[r²SCAN+rVV10] orthorhombic HfWSi (No. 62), (101) facet: work function Φ = 3.9 eV
[r²SCAN] orthorhombic LuMg2Ir (No. 63), (010) facet: work function Φ = 3.1 eV
[r²SCAN] Nb3AlC2 (P63/mmc), (10-12) surface: work function Φ = 3.5 eV
[r²SCAN] orthorhombic Tb3ThN4 (No. 65), (201) facet: work function Φ = 1.6 eV
[r²SCAN] Nb2O3 (C2/c), (201) surface: work function Φ = 4.5 eV
[r²SCAN+rVV10] cubic NbMo3 (No. 225), (310) facet: work function Φ = 3.9 eV
[GGA-PBEsol] tetragonal TiCuSiAs (No. 129), (111) facet: work function Φ = 4.5 eV
[r²SCAN] monoclinic Pd5Ge (No. 12), (023) facet: work function Φ = 5.0 eV
[r²SCAN] hexagonal Co2Ge (P63/mmc), (0001) surface: work function Φ = 4.3 eV
[GGA-PBEsol] rhombohedral Zr3O (No. 167), (11-20) facet: work function Φ = 3.7 eV
[r²SCAN] orthorhombic HfTcB2 (No. 62), (201) facet: work function Φ = 4.2 eV
[GGA-PBEsol] hexagonal La2In (No. 194), (11-24) facet: work function Φ = 3.1 eV
[r²SCAN+rVV10] trigonal BaIn2Ge2 (No. 164), (0001) facet: work function Φ = 4.3 eV
[r²SCAN] Fe5Si (P-3m1), (11-20) surface: work function Φ = 4.8 eV
[GGA-PBEsol] tetragonal Sr4CdTl3 (No. 139), (114) facet: work function Φ = 3.0 eV
[r²SCAN] Hf6ON2 (P-31m), (2-1-11) surface: work function Φ = 3.8 eV
[r²SCAN] CrSi2-type niobium digermanide, (22-43) facet: work function Φ = 4.4 eV
[r²SCAN] FeGe (C2/m), (010) surface: work function Φ = 4.8 eV
[r²SCAN] B20 PtAl, (100) facet: work function Φ = 4.5 eV
[r²SCAN] monoclinic Hf5N2 (No. 15), (510) facet: work function Φ = 4.0 eV
[r²SCAN] orthorhombic SrPdIn2 (No. 63), (112) facet: work function Φ = 3.5 eV
[r²SCAN] cubic LiAlSi (No. 216), (110) facet: work function Φ = 3.9 eV
[r²SCAN+rVV10] cubic La3MgO (No. 221), (111) facet: work function Φ = 3.3 eV
[r²SCAN] Zr3CdO (Pm-3m), (110) surface: work function Φ = 3.5 eV
[r²SCAN] Nb3B2 (P4/mbm), (110) surface: work function Φ = 3.6 eV [expt.: Nb3B2 (P4/mbm): work function = 3.37 eV (298 K)]
[r²SCAN] hexagonal V3GaC2 (No. 194), (10-10) facet: work function Φ = 4.2 eV
[r²SCAN] Rh2Au (P-3m1), (01-11) surface: work function Φ = 5.2 eV
[r²SCAN] orthorhombic PrRuAl4 (No. 51), (001) facet: work function Φ = 3.4 eV
[r²SCAN] tetragonal DyPt2Si2 (No. 129), (103) facet: work function Φ = 4.3 eV
[r²SCAN] δ′-dititanium nitride, (100) facet: work function Φ = 3.3 eV
[r²SCAN] orthorhombic BaSr2Zn4 (No. 71), (107) facet: work function Φ = 2.6 eV
[r²SCAN] cubic Co2RuAl (No. 225), (311) facet: work function Φ = 4.3 eV